Simulation summary

Si-Si bond of the silicon native-oxide cluster model SiH(OSiH3)2-SiH3 undergoing oxidation by H2O2 plus NH3 in aqueous solution, 1 mol dm⁻³ preassociated etchant, 3 further water molecules treated explicitly, oxidation in more than one elementary step by r2SCAN-D4/SMD//B3LYP-D4 (remark: this method missed its lab check) => Gibbs free energy of the reactant complex relative to the separated reactants at 25 °C 34.1 kJ mol⁻¹, ΔG(separated reactants → intermediate adduct) at 25 °C 17.1 kJ mol⁻¹, Gibbs free energy of TS2 (Si–O formation, Si–Si and O–O cleavage, H transfer) relative to the separated reactants at 25 °C 14.5 kJ mol⁻¹, relative free energy of the product complex (PC) at 25 °C, with the sum of the isolated reactants set to zero -523.9 kJ mol⁻¹
reaction Mo((CH3)3CN)2(N(CH3)2)2* → Mo((CH3)3CN)(N(CH3)2)2* + (CH3)3CN* on Si-terminated tetragonal MoSi2(112) precovered with 4.8 CH3 per nm², 1.65 nm² of surface per periodic cell by harmonic transition-state theory on r2SCAN+rVV10//rev-vdW-DF2 (remark: the same calculation in rev-vdW-DF2 missed its lab check on clean surfaces' barriers; the surface itself rearranges; the layer rearranges into a higher form than its reference, and a lower one may exist; getting through the layer probably has a higher barrier; no saddle, and the path may rise further; may be too fast, as any rise to the separated fragments isn't counted) => log₁₀ of the forward rate constant k_f (s⁻¹) at 200 °C -33.6, log₁₀ of the forward rate constant k_f (s⁻¹) at 300 °C -26.7, log₁₀ of the forward rate constant k_f (s⁻¹) at 400 °C -21.9, log10 of the unblocked reaction probability per gas-surface encounter at 300 °C (no blocking by the layer) -40.2
OH-terminated anatase TiO2(001) (4.7 terminal OH nm⁻²), F atom (bonded to Cl) of intact adsorbed ClF3, at a coverage of 0.78/nm² by r2SCAN+rVV10 (remark: the real surface's full reconstruction is left out; partly dissociated, with a bond stretched by over 18%) => internuclear distance of the fluorine-chlorine bond 1.79 Å, z coordinate relative to the highest non-hydrogen atom of the slab without adsorbate 2.0 Å
otherwise adsorbate-free InAs(110) surface, reaction AsH3(g) + CH3* → AsH2* + CH4(g) (exchange with a surface group; the molecule's H atom bonds to the surface group's C atom, and the rest of the molecule stays on the surface) at a surface In atom, H adsorbed on a neighbouring As atom, 1.57 nm² slab cell by RPBE//r2SCAN+rVV10 (remark: not checked against measurements) => reactant adsorption energy (negative if bound) -0.03 eV, energy of reaction between isolated reactants and isolated products -1.04 eV, reaction energy excluding product desorption (separated reactants to adsorbed products) -0.89 eV, energy cost of desorbing the gaseous product from the surface -0.15 eV
Ge(100)-(2×1) slab with one OH at the same end of every dimer in a row and one H at the opposite end, Xe atom (no bond to the surface) of reacted XeF2 (split into Xe (with no bond to the surface) and 2 × F (on Ge)), at a coverage of 0.78/nm² by r2SCAN on r2SCAN+rVV10 geometries (remark: other products may be lower) => ground-state Bader charge of Xe 0.01 e, q_Bader(Xe) with the core hole (hole charge included) 0.96 e, Bader electrons gained by the adsorbate upon core-hole creation (overestimates the charge transfer) 0.07
a-InGaZnO (In:Ga:Zn = 2:3:1), In atom (bonded to 5 O at 2.05 to 2.23 Å), defect-free, melt-quenched sample 3 by r²SCAN (remark: such values missed their lab check, which had only other elements; a learned potential made the glass) => ¹¹⁵In nuclear quadrupole coupling constant (C_Q) 175 MHz, η (EFG) 0.62
B1 magnesium oxide, N_{O}–N_{O} pair, charge +3, spin 1/2, about C2v symmetry, nucleus: Mg with 4 O at 1.89 to 2.11 Å and 2 N at 1.98 to 2.54 Å, 2.54 Å from the atom with the most spin, mean of 2 alike by HSE06 (remark: the isotropic part lacks core polarization) => ²⁵Mg isotropic hyperfine coupling constant -12.7 MHz, ²⁵Mg axial hyperfine parameter b (A∥ = a + 2b) -1.61 MHz
diffusion of the O interstitial or interstitialcy along the Σ13 (31-40) twin boundary in WC-type TaN by PBEsol (remark: not checked against measurements) => defect segregation energy with respect to bulk TaN (negative = bound) -3.65 eV
amorphous In-Zn oxide (In:Zn = 1:2), In atom (bonded to 5 O; 3.85 Å from the defect) at an O vacancy holding one H (charge +1; as H on metal; the missing O was bonded to 2 In and 1 Zn; nearest metals Zn at 1.8 Å, In at 2.0 Å, In at 2.3 Å, In at 3.2 Å and Zn at 3.5 Å) by r²SCAN (remark: not checked against measurements; a learned potential made the glass; without the cell's charged background, about 0.2 eV higher per unit of positive charge; with the core hole its sign may differ) => initial-state ΔBE(In 1s) vs. the In mean in the defect-free film 0.38 eV, initial-state contribution to the In 1s binding energy shift, referenced to the same atom with no defect present 0.16 eV
amorphous Y2Si2O7, reaction Si-O + NH3 → Si-NH2 + H-O of one molecule with one Si-O bond, at one 1.65 Å bond picked for a low product, with the attacked Si bonded to 4 O, and the leaving O to 1 Si and 2 Y at angles of 92° and 122° to the bond by rev-vdW-DF2 on r2SCAN+rVV10 geometries (remark: barely checked against measurements; a learned potential made the glass; other bonds change too; probably about 0.2 eV too low, to judge by coupled cluster on molecules; the search is unsure in glasses with a metal) => ΔE‡ (relative to the separated gas molecule and glass) 2.14 eV
Ti vacancy in a stack of monoclinic HfO2(001) between TiN(111) electrodes, electrode surface layer at interface 1, site coordination 1 Hf + 3 N + 1 O, 6.3×10¹³/cm² by LAK (remark: one site in one model; the defect moves or rebonds away from this site; not checked against measurements) => formation energy at the electrode's Fermi level against hcp Ti 1.64 eV
cleavage of bromine from surface-bound SiBr4, with SiBr3 and Br both staying adsorbed, on Mo5Si3(110) terminated by silicon by harmonic transition-state theory on optB88-vdW//rev-vdW-DF2 (remark: the same calculation in rev-vdW-DF2 missed its lab check on barriers) => log₁₀ of the forward rate constant k_f (s⁻¹) at 200 °C 10.2, log₁₀ of the forward rate constant k_f (s⁻¹) at 300 °C 10.7, log₁₀ of the forward rate constant k_f (s⁻¹) at 400 °C 11.0, log10(k_rev/s⁻¹) at 300 °C, per site at unit coverages -5.4, log10 of the reaction probability per incident gas molecule at 300 °C -0.9
4H-silicon carbide, S_{C}–S_{C} pair, 4H polytype, charge +1, spin 1/2, on the hexagonal site of C and the quasi-cubic site of C, about Cs symmetry, nucleus: S with 4 Si at 2.17 to 2.55 Å, part of the defect, 3.36 Å from the atom with the most spin by HSE06 => ³³S quadrupolar coupling constant C_Q 10.9 MHz, quadrupole asymmetry parameter 0.01, site spin magnetisation (Voronoi-cell integration) 0.002 electrons, s-projected spin magnetization within the atom's PAW sphere 0.001 electrons
(Sc, V):ZrO2, antipolar orthorhombic Pbca, Sc/(all cations) = 3.12%, V/(all cations) = 3.12%, zero external stress, random alloy modelled by one Zr30ScVO64 SQS by PBEsol (remark: not checked against measurements) => shortest edge length of the pseudo-cubic unit cell 5.009 Å, intermediate pseudocubic lattice parameter 5.063 Å, longest edge of the pseudocubic cell 5.236 Å
alpha-alumina (space group R-3c, #167), C_{Al}–Mg_{Al} pair, defect charge +3, C1 point symmetry by r²SCAN (remark: the ground state's spin is unsure) => average distance between the defect C atom and 3 neighboring O atoms 1.295 Å, total spin magnetic moment 3 μ_B
wurtzite ZnO (space group P63mc), Cu on Zn's site next to N on O's site, charge -1, C3v symmetry, local vibrational mode: the highest of 2, 2-fold degenerate by r²SCAN (remark: its lab check passed, but had no case like this; may lie within the host's longitudinal optical band) => harmonic ¹⁴N → ¹⁵N isotope shift for the defect N atom -16.4 1/cm
reaction Cu(hfac)(vtms)(g) + 8 O3(g) + 5/2 H2(g) → Cu(s) + vtms(g) + 5 CO2(g) + 8 O2(g) + 6 HF(g), hfac: hexafluoroacetylacetonate, vtms: vinyltrimethylsilane, SiC5H12 by CCSD(T) with measured sublimation enthalpies => reaction enthalpy ΔH at T = 298 K -32.81 eV
ordered Hf0.5Zr0.5O2 (space group Pc, #7), F_{O}–Y_{Hf} pair, polar orthorhombic phase, Hf and Zr in alternate (001) planes, charge -1, spin 1/2, on the O site with 1 Hf and 2 Zr at a mean 2.11 Å, about C1 symmetry, nucleus: O with 2 Zr at 2.14 to 2.17 Å and 2 Hf at 2.14 to 2.19 Å, 2.17 Å from the atom with the most spin by r2SCAN on HSE06 geometries (remark: this charge is never the stable one; in a test radical the isotropic part was over 25% off the all-electron value) => isotropic ¹⁷O HFCC -8.19 MHz, anisotropic ¹⁷O hyperfine coupling constant b (A∥ = a + 2b) -6.81 MHz
gaseous SiMe(NMe2)3, name: tris(dimethylamino)(methyl)silane by binary-encounter-Bethe (BEB) theory on G0W0 levels//ωB97X-D3(BJ) (remark: not checked against measurements) => 10 eV total electron ionisation (EI) cross-section 0.824 Å², 12 eV total electron ionisation (EI) cross-section 1.89 Å², 15 eV total electron ionisation (EI) cross-section 4.83 Å², 20 eV total electron ionisation (EI) cross-section 12.1 Å², 30 eV total electron ionisation (EI) cross-section 22.6 Å², 50 eV total electron ionisation (EI) cross-section 31.0 Å²
oxidation in water of the germanium–hydrogen bond of GeH2(GeH3)-H, a cluster representing germanium, by H2SO5, one-step oxidation mechanism, with 3 additional explicit waters, etchant as a preformed complex at 1 M by LC-ωPBE-D3(BJ)/SMD//B3LYP-D4 (remark: this method missed its lab check; B3LYP-D4 and ωB97M-V disagree, so the saddle may be misplaced; ωB97M-V's barriers for Ge and SiGe are far above those from measured etch rates) => activation free energy at 25 °C (largest rise from the reactants or any earlier minimum) 138.6 kJ mol⁻¹, log10(k_Eyring/s⁻¹) per bond at 25 °C with 1 mol/L pre-associated etchant -11.5
Ca2Pt2Cd (space group Immm), averaged over orientations, single crystal with fully diffuse surfaces by r2SCAN + a Boltzmann size-effect model (remark: not checked against measurements; its bulk resistivity comes from a calculation that missed its lab check) => line resistivity at 295 K (5 nm CD, aspect ratio 1) 43.1 μΩ cm, line resistivity at 295 K (10 nm CD, aspect ratio 1) 26.9 μΩ cm, line resistivity at 295 K (20 nm CD, aspect ratio 1) 18.7 μΩ cm, line resistivity at 295 K (50 nm CD, aspect ratio 1) 13.9 μΩ cm
gaseous RuOF3, name: trifluorooxoruthenium by binary-encounter-Bethe (BEB) theory on G0W0 levels//ωB97X-D3(BJ) (remark: not checked against measurements) => total electron ionization (EI) cross-section maximum 9.56 Å², electron energy E_max at peak ionization cross section 110 eV
nitrided SiO2 on the polar faces of 4H-SiC, O atom (bonded to 2 Si at 1.65 Å with an angle of 134°; 1.5 Å from the defect's centre; 0.9 Å into the amorphous SiO2 from the interface at the Si face (0001) of 4H-SiC) at an O vacancy with added H (charge 0; spin moment 1 μB; 1.6 Å into the amorphous SiO2 from the interface at the Si face (0001) of 4H-SiC) in a stack by r2SCAN ΔSCF on HSE06 geometries (remark: atoms' shifts narrowly missed their lab check; one small model of the interface; the mean of any spin-split line; a lower structure may be missing) => E_B − ⟨E_B⟩ for O 1s (average taken inside the amorphous SiO2 without the defect) -0.72 eV
amorphous Ga2O3, O atom (bonded to 3 Ga; 2.45 Å from the defect) (the higher in coupling of 2 such) at an O vacancy holding two H (charge 0; as two H on metals; the missing O was bonded to 3 Ga; nearest metals Ga at 1.9 Å, Ga at 2.2 Å, Ga at 2.6 Å, Ga at 2.7 Å and Ga at 2.9 Å) by LAK on r2SCAN geometries (remark: such values missed their lab check; a learned potential made the glass) => NQCC C_Q for ¹⁷O 5.55 MHz